wurtzite-type AlN containing 8.33 at.% substitutional phosphorus on an anion basis, Al₄₈P₄N₄₄ periodic cell, no epitaxial constraint, relaxed lattice
functional: DFT-PBEsol
longitudinal sound speed along c at open circuit: 10.62 km/s

ilmenite-type silver bismuthate, cell and coordinates from the r²SCAN meta-GGA
functional: LAK + Boltzmann transport with a constant mean free path
remark: the same calculation in r2SCAN missed its lab check; its Fermi surface is small, so slight doping could change this greatly
ordinary weak-field Hall coefficient at 295 K (negative if electron-like) (field along a): -28.2 ×10⁻¹⁰ m³/C
ordinary weak-field Hall coefficient at 295 K (negative if electron-like) (field along c): -155 ×10⁻¹⁰ m³/C
ordinary weak-field Hall coefficient at 295 K (negative if electron-like) (averaged over directions): -70.5 ×10⁻¹⁰ m³/C